Calculated properties

[hybrid DFT (HSE06)] RuPb2 in I4/mcm, at 6 GPa: D(E) averaged from about 0.2 eV below to about 0.2 eV above EF = 0.499 states/eV per atom
[HSE12s] ScTiW4 in F-43m: D(E) averaged from about 0.2 eV below to about 0.2 eV above EF = 0.670 states/eV per atom
[hybrid DFT (HSE06)] InTi2Mo in P4/mmm: D(E) averaged from about 0.2 eV below to about 0.2 eV above EF = 0.445 states/eV per atom, avg. Fermi velocity vF = 4.312 10⁵ m/s
[hybrid DFT (HSE06)] Cu4AgIn in C2/m, on the lattice of Au4AgIn: D(E) averaged from about 0.2 eV below to about 0.2 eV above EF = 0.268 states/eV per atom